Calculated properties

## AuNi₂Sb₂Sn₂ (101̄1) [R3̄m], film thickness 7.3 Å
r²SCAN results
average nearest-neighbor distance: 2.602 Å
film thickness (nucleus to nucleus): 5.971 Å
shortest interatomic contact: 2.501 Å

## ORb₂, (101̄0) thin film, thickness ≈ 14 Å, Na substituted for the outermost Rb
PBEsol results
average nearest-neighbor distance: 2.546 Å
z_max − z_min of the atomic positions: 12.21 Å
nearest-neighbour separation between a substitutional atom and the host film: 2.294 Å

## Hf2NiSi2 [C2/m], (010) surface, 5.8 Å film
r²SCAN results
average nearest-neighbor distance: 2.443 Å
film thickness (nucleus to nucleus): 4.229 Å
shortest interatomic contact: 2.166 Å

## Se₃Y₂ (010) [C2/c], film thickness 12.0 Å
HSE06 results
average nearest-neighbor distance: 2.750 Å
film thickness (nucleus to nucleus): 10.11 Å
shortest interatomic contact: 2.682 Å

## UCoGe [Pnma], (010) surface, 8.7 Å film
PBEsol results
average nearest-neighbor distance: 2.330 Å
film thickness (nucleus to nucleus): 7.009 Å
shortest interatomic contact: 2.194 Å

## Ca₃N₆YZr₂ (010) [C2/m], film thickness 10.0 Å
r²SCAN results
average nearest-neighbor distance: 2.205 Å
film thickness (nucleus to nucleus): 8.601 Å
shortest interatomic contact: 2.061 Å

## Li₃O₄Os (010) [C2/m], film thickness 4.3 Å
r²SCAN results
remark: not the ground state
average nearest-neighbor distance: 1.843 Å
film thickness (nucleus to nucleus): 4.596 Å
shortest interatomic contact: 1.739 Å

## Ba₄Cl₄Si (010) [C2/m], film thickness 9.3 Å
HSE06 results
average nearest-neighbor distance: 3.068 Å
film thickness (nucleus to nucleus): 7.180 Å
shortest interatomic contact: 3.019 Å